Compound	System	Theory	Remark	Result
reaction Rh(Me-amd)* → Rh(CH3NC(CH2)NCH3)* + H* on Si-terminated MnP-type RhSi(011) (axes b < a < c)	Me-amd: N,N'-dimethylacetamidinate	optB88-vdW//rev-vdW-DF2	the same calculation in rev-vdW-DF2 missed its lab check	activation barrier from the adsorbed reactant 1.34 eV
the reaction CH3C(C)CH* → CH3CC* + CH* on Al/Ni-terminated NiAl(110)	-	RPBE//rev-vdW-DF2	-	activation barrier from the adsorbed reactant 1.21 eV
reaction Ru(dmbd)(CO)3* → Ru(dmbd)(CO)2* + CO* on Ru(0001) precovered with 5.0 O per nm²	1.59 nm² cell, dmbd: 2,3-dimethylbutadiene	RPBE//rev-vdW-DF2	the top lies below the separated reactants or products	activation barrier from the adsorbed reactant -0.01 eV; energy of the transition state relative to the gas-phase reactant -0.24 eV; energy of the transition state less that on the clean surface, both relative to the gas 0.71 eV
the reaction SiH3OC(CH3)(CHC(CH3)(O))* → SiH2OC(CH3)(CHC(CH3)(O))* + H* on Mo(110)	-	r²SCAN+rVV10//rev-vdW-DF2	the same calculation in rev-vdW-DF2 missed its lab check; a lower, chelated state may have been missed; it probably has a faster way to split	activation barrier from the adsorbed reactant 0.04 eV
the reaction Mo(NH2)F5* → Mo(HF)(NH)F4* on Mo/N-terminated β-Mo2N(001)	-	RPBE//rev-vdW-DF2	only an estimate, as no saddle converged; further bonds break past the saddle; the top lies below the separated reactants or products	activation barrier from the adsorbed reactant 0.85 eV
the reaction SiCl* → Cl* + Si* on Si-terminated IrSi(011) (axes b < a < c)	-	r²SCAN+rVV10//rev-vdW-DF2	the same calculation in rev-vdW-DF2 missed its lab check; the saddle is mainly another motion than the bond's breaking	activation barrier from the adsorbed reactant 0.50 eV
dissociation step *CH3NCCH2 → *CH3N + *CH2C on the (111) facet of Al3Sc terminated by both Al and Sc	-	RPBE//rev-vdW-DF2	-	activation barrier from the adsorbed reactant 1.11 eV; energy of the transition state relative to the gas-phase reactant -0.29 eV
splitting of adsorbed O2 into 2 adsorbed oxygen atoms on the silicon-terminated (112) face of tetragonal MoSi2 already carrying 7.3 oxygen atoms per square nanometer	simulation cell of 1.24 nm² in the surface plane	RPBE//rev-vdW-DF2	the surface itself rearranges; the layer rearranges into a lower form than its reference; an adsorbed state may be short-lived; it may split as it lands; the layer has a lower arrangement that the search missed; counts from the reactant's rearranged layer; the top may be too high, as its layer is in a higher form than the reactant's; may include a further rebuilding of the surface	activation barrier from the adsorbed reactant 0.68 eV
conversion of the ring species cyclo[CH2CH2CH2CH2CH2]* to cyclo[CH2CH2CH2CH2CH]* with release of H* onto Rh(111)	-	RPBE//rev-vdW-DF2	the reactant is unbound in this method, so this means little	activation barrier from the adsorbed reactant 0.78 eV
reaction Co(CH3C(O)CHC(CH2)O)(acac)2* → Co(acac)2* + CH3C(O)CHC(CH2)O* on Co/Si-terminated CoSi(100)	acac: acetylacetonate	r²SCAN+rVV10//rev-vdW-DF2	the same calculation in rev-vdW-DF2 missed its lab check; the energy of spin polarization is rev-vdW-DF2's; may be too high, as its change with spin is borrowed; the barrier may be too low, as DFT didn't follow the whole path; the barrier may be far too high, as the path may not begin at the reactant's lowest pose; the slab's lower magnetic state isn't used	activation barrier from the adsorbed reactant 1.07 eV
dissociation of adsorbed CH2OH into adsorbed CHOH and H on the N/Ti-terminated TiN(100) surface	-	optB88-vdW//rev-vdW-DF2	the same calculation in rev-vdW-DF2 missed its lab check	activation barrier from the adsorbed reactant 1.73 eV
SiF2CH3* → CH3* + SiF2* on Si-terminated C54-TiSi2(111)	-	RPBE//rev-vdW-DF2	-	activation barrier from the adsorbed reactant 0.72 eV
surface reaction CH2CO_ads → CH2C_ads + O_ads on single-crystal Ir(211)	-	rev-vdW-DF2	this method missed its lab check	activation barrier from the adsorbed reactant 0.53 eV; energy of the transition state relative to the gas-phase reactant -1.68 eV
fragmentation of adsorbed SiCl3N(CH3)2 into N(CH3)2 and SiCl3 adspecies on Si-terminated NbSi2(10-12)	-	RPBE//rev-vdW-DF2	the reactant is unbound in this method, so this means little	activation barrier from the adsorbed reactant 1.61 eV
elementary step Si2H6_ad → 2 SiH3_ad on Si-terminated CoSi2(111)	-	RPBE//rev-vdW-DF2	an adsorbed state has a lower form, perhaps behind a barrier; the reactant is unbound in this method, so this means little	activation barrier from the adsorbed reactant 0.98 eV
the reaction CH3C* → CH2C* + H* on Al-terminated Al3Ta(110)	-	rev-vdW-DF2	this method missed its lab check	activation barrier from the adsorbed reactant 1.18 eV